Calculated properties

crystal; space group; functional; ΔH_f [eV atom⁻¹]; measured
TbNi2Si2; #139; r2SCAN meta-GGA; -0.9; -
CsUO3; #221; r2SCAN meta-GGA; -3.1; -
GdLu3O6; #6; r2SCAN meta-GGA; -3.8; -
Ba3O2Te; #59; r2SCAN+rVV10; -2.5; -
ordered Sn0.75Ge0.25; #81; r2SCAN meta-GGA; 0.0; -
CuCdAuSiTe4; Pc; HSE06+D3; -0.2; -
P2O5; Fdd2; HSE06 hybrid DFT; -2.0; formation enthalpy = -3096 kJ/mol for P4O10 (orthorhombic, 298 K)
La2MgO4; #55; r2SCAN meta-GGA; -3.3; -